First-principles data

HSE06 predicts that silver diffusing interstitially in monoclinic hafnium oxide (path: the lowest for long-range travel within one plane, charge +2) (remark: a rival form or path lies close; the supercell may bias an open shell's anisotropy; not checked against measurements) has a strain derivative of the migration barrier for biaxial strain in the (001) plane (tensile positive) of -172 meV/% and a dE_m/dε (uniaxial stress ∥ [100], tensile ε > 0) of -17 meV/%.
GGA-PBEsol predicts that Co migration by the interstitial mechanism in wurtzite AlN in P63mc (path: the lowest for long-range travel within one plane, charge +1) (remark: the supercell may bias an open shell's anisotropy; not checked against measurements) has a strain derivative of the migration barrier for biaxial strain in the (001) plane (tensile positive) of -10 meV/%, a (∂E_m/∂ε)_min over orientations, uniaxial stress along [100], tension positive of -16 meV/% and an upper limit over orientations of the slope of hopping barrier versus tensile strain, uniaxial loading along [100] of 21 meV/%.
HSE06 gives Se migration by the vacancy mechanism in 4H-SiC in P63mc (path: the lowest for long-range travel within one plane, on Si's site, paired with a vacancy of Si, charge +1) (remark: a rival form or path lies close; the supercell may bias an open shell's anisotropy; not checked against measurements) a strain derivative of the migration barrier for biaxial strain in the (001) plane (tensile positive) of -335 meV/%, a (∂E_m/∂ε)_min over orientations, uniaxial stress along [100], tension positive of -191 meV/% and an upper limit over orientations of the slope of hopping barrier versus tensile strain, uniaxial loading along [100] of -23 meV/%.
GGA-PBEsol predicts that C migration by the vacancy mechanism in MgO in Fm-3m (path: the lowest for long-range travel, on O's site, paired with a vacancy of O, charge 0) (remark: a change of spin could lower the barrier; the supercell may bias an open shell's anisotropy; not checked against measurements) has a biaxial strain sensitivity of the activation energy for migration, (001) plane, tension positive, signed minimum over orientations of -183 meV/%, a strain derivative of the migration barrier for biaxial strain in the (001) plane (tensile positive), maximum over orientations of -96 meV/%, a (∂E_m/∂ε)_min over orientations, uniaxial stress along [110], tension positive of -145 meV/% and an upper limit over orientations of the slope of hopping barrier versus tensile strain, uniaxial loading along [110] of -17 meV/%.